Simulation summary

Crystal; System; Theory; Electron affinity [eV]
4H-Ge; (0001) face, H-terminated 19.7 Å slab; PBEsol; 4.1
Ga3Te2Se; sheet; r2SCAN; 3.5